According to TASK, a near-interface V_Ge at SiO2/relaxed Si0.25Ge0.75(001) (6.1 Å from interface 2 on the Si0.25Ge0.75 side, at a site with 3 Ge and 1 Si nearest neighbours) (remark: one site in one model; shallow levels aren't counted; a nearby site is lower; a lower state of another sort isn't counted) has a stable charge with the Fermi level at the VBM of Si0.25Ge0.75 of 0.00 e and a stable charge with the Fermi level at the CBM of Si0.25Ge0.75 of -2 e.